Calculated properties

[DFT-PBEsol] trigonal ZrTa5C6 [P-3m1], C-site N (NC) (site 1 of 3), 1 out of 24: N(E) within ~0.4 eV of E_F = 0.301 states/eV per atom
[rev-vdW-DF2] TaNb3N4 [Pmm2], neutral Nb-on-Ta antisite, 32-atom cell: N(E) within ~0.4 eV of E_F = 0.203 states/eV per atom
[DFT (r2SCAN)] Ti2NbTa2C5 [R3m], B substituting for C (next to 3 Nb and 3 Ta), 20% B: N(E) within ~0.4 eV of E_F = 0.281 states/eV per atom
[DFT-PBE] hexagonal KTiPBr2 [P-6m2], P-site Sn (SnP), 1 out of 7: N(E) within ~0.4 eV of E_F = 0.208 states/eV per atom
[r2SCAN+rVV10] C14 Mg2Y, neutral vacancy on the Mg sublattice (VMg) (site 1 of 2), supercell size: 36 atoms: N(E) within ~0.4 eV of E_F = 0.974 states/eV per atom
[rVV10] rhombohedral TiAl3O6 [R3] (remark: doubtful): N(E) within ~0.4 eV of E_F = 0.322 states/eV per atom, spin polarization around the Fermi energy = 96.83 %
[DFT (r2SCAN)] monoclinic Ni4GeSi3 [Pm], Ni-site Mn (MnNi) (site 3 of 4), 1 out of 16: N(E) within ~0.4 eV of E_F = 0.285 states/eV per atom, spin polarization around the Fermi energy = -5.33 %, total magnetization of the cell = 1.269 μB, largest local spin magnetic moment μ_spin = 1.411 μB
[DFT (r2SCAN)] C15 SrPd2: N(E) within ~0.4 eV of E_F = 0.395 states/eV per atom
[DFT-PBEsol] orthorhombic InGaAl2Sb4 [P222], Al-site Ti (TiAl) (6-fold site), 1 out of 8: N(E) within ~0.4 eV of E_F = 0.451 states/eV per atom
[r2SCAN+rVV10] orthorhombic Mo3ReTe8 [Pmm2]: N(E) within ~0.4 eV of E_F = 0.213 states/eV per atom
[DFT (r2SCAN)] MoH [P42/mmc]: N(E) within ~0.4 eV of E_F = 0.523 states/eV per atom
[DFT (r2SCAN)] monoclinic Zr8SiCN6 [C2/m]: N(E) within ~0.4 eV of E_F = 0.295 states/eV per atom
[DFT-PBEsol] tetragonal Hf2ZrTiN4 [I4/mmm], N-site C (CN) (next to 2 Hf, 2 Ti and 2 Zr), 1 out of 16: N(E) within ~0.4 eV of E_F = 0.346 states/eV per atom
[GFN1-xTB (tight binding)] orthorhombic Mo3ReS8 [Pmm2] (remark: doubtful: it relaxed to a cell whose proportions differ from the given one's by over 8%): N(E) within ~0.4 eV of E_F = 0.273 states/eV per atom, polycrystalline shear modulus in the Voigt-Reuss-Hill approximation = 19.58 GPa, modulus of elasticity (Hill average) = 52.15 GPa, VRH Poisson's ratio = 0.332
[DFT-PBE] tetragonal NbSi2C3 [I-4m2], neutral interstitial Cu atom (Cu_i), supercell size: 30 atoms: N(E) within ~0.4 eV of E_F = 0.342 states/eV per atom
[DFT-PBEsol] rhombohedral AuCd [R-3m]: N(E) within ~0.4 eV of E_F = 0.284 states/eV per atom
[DFT-PBEsol] rhombohedral Pd4Sb4TeSe3 [R3]: N(E) within ~0.4 eV of E_F = 0.411 states/eV per atom, mixing energy relative to PdSbSe and PdSbTe in the P213 structure = 10.02 meV atom⁻¹
[LAK] tetragonal IrCu6Al [P4/mmm]: N(E) within ~0.4 eV of E_F = 0.341 states/eV per atom
[DFT (LDA)] monoclinic GeSi2C3 [Cm], neutral vacancy on the Si sublattice (VSi) (site 3 of 4), supercell size: 36 atoms: N(E) within ~0.4 eV of E_F = 0.240 states/eV per atom
[DFT (LDA)] trigonal GaAl5N3As3 [P3m1], Al-site Hg (HgAl) (site 5 of 5), dopant: Hg, 20%: N(E) within ~0.4 eV of E_F = 0.169 states/eV per atom
[DFT (r2SCAN)] trigonal Pt4SSe6Te [P3m1]: N(E) within ~0.4 eV of E_F = 0.238 states/eV per atom
[DFT (LDA)] monoclinic CoIrNi2Si8 [C2/m]: N(E) within ~0.4 eV of E_F = 0.209 states/eV per atom, mixing energy relative to CoNiSi4 and IrNiSi4 in the R-3m structure = 1.407 meV atom⁻¹
[DFT (r2SCAN)] TiPdSi2 [P21/m], Nb substituting for Ti, 25% Nb (remark: doubtful: the average over energy may be far from the value at the Fermi level itself, and can even change the other way): N(E) within ~0.4 eV of E_F = 0.365 states/eV per atom
[DFT-PBEsol] nickeline (NiAs): N(E) within ~0.4 eV of E_F = 0.575 states/eV per atom
[DFT (LDA)] W3MoS4Te4 [Pm] (remark: doubtful): N(E) within ~0.4 eV of E_F = 0.291 states/eV per atom
[DFT (r2SCAN)] Ni2Cu3 [R-3m]: N(E) within ~0.4 eV of E_F = 0.747 states/eV per atom, spin polarization around the Fermi energy = -37.62 %
[DFT-PBEsol] tetragonal Fe5Rh4Co [P4/m], Fe-site Pt (PtFe) (8-fold site), dopant: Pt, 20% (remark: doubtful: the average over energy may be far from the value at the Fermi level itself, and can even change the other way): N(E) within ~0.4 eV of E_F = 1.029 states/eV per atom, spin polarization around the Fermi energy = -21.56 %
[DFT-PBEsol] ζ′-Au5Sn (remark: doubtful): N(E) within ~0.4 eV of E_F = 0.254 states/eV per atom
[DFT-PBEsol] ZrTiSe4, Ti-site Al (AlTi) in a sheet, doped with 25% aluminum, biaxially strained in-plane by +0.5%: N(E) within ~0.4 eV of E_F = 0.179 states/eV per atom
[DFT (r2SCAN)] D023 HfAl3, Hf-site Nb (NbHf), dopant: Nb, 25%: N(E) within ~0.4 eV of E_F = 0.296 states/eV per atom
[DFT (r2SCAN)] TaRuCo2 [P4/mmm], Pd substituting for Ru, 25% Pd: N(E) within ~0.4 eV of E_F = 0.957 states/eV per atom
[TPSS] trigonal HfZr3V2Re6 [P3m1]: N(E) within ~0.4 eV of E_F = 0.797 states/eV per atom